Computed values

Calculations on CCOH(ads) → CCO(ads) + H(ads) on the Ru(10-11) surface with rev-vdW-DF2 (remark: this method missed its lab check) yield a forward activation barrier from the adsorbed reactant of 1.03 eV.

With PBEsol (partly with r²SCAN force constants) + T-matrix and Boltzmann transport, we obtain for the W_Sn defect in rutile SnO2 (charge +2, no free-carrier scattering, averaged over directions) (remark: the same calculation in r2SCAN missed its lab check on dopants that give free carriers; the defect's scattering is probably a little low; the change in the bonds probably reaches beyond the atoms calculated) a phonon thermal conductivity at 300 K and a defect density of 1 × 10¹⁷ cm⁻³ of 38.3 W/(m·K), a phonon thermal conductivity at 300 K and a defect density of 1 × 10¹⁸ cm⁻³ of 38.1 W/(m·K), a phonon contribution to the thermal conductivity at 300 K with 1 × 10¹⁹ defects per cm³ of 36.3 W/(m·K), a κ_ph (T = 300 K, N_def = 1 × 10²⁰ cm⁻³) of 26.9 W/(m·K) and a phonon thermal conductivity at 300 K and a defect density of 1 × 10²¹ cm⁻³ of 12.4 W/(m·K).

Calculations on Cu2Al3 in P-3m1, no. 164 (r2SCAN structure) with LAK yield a resistivity–mean free path product for transport along a, constant-λ approximation of 13.4 ×10⁻¹⁶ Ω m², a resistivity–mean free path product for transport along c, constant-λ approximation of 15.3 ×10⁻¹⁶ Ω m² and a constant-mean-free-path ρλ (harmonic mean over the three principal axes) of 14.0 ×10⁻¹⁶ Ω m².

With HSE06 + transition-state theory with a kT/h prefactor, we obtain for oxygen vacancy (V_O) close to the interface between amorphous Al2O3 and amorphous InGa3Zn2O8 (2.6 Å into the amorphous InGa3Zn2O8 from interface 1, total charge +2, reaction: H in the O vacancy + H on a nearby anion → the vacancy + H2) (remark: one path at one site in one model; may include a change elsewhere in the stack; not checked against measurements) a base-10 logarithm of the zero-point-corrected forward rate in s⁻¹ at 125 °C of 3.9 and a base-10 logarithm of the zero-point-corrected forward rate in s⁻¹ at 400 °C of 7.8.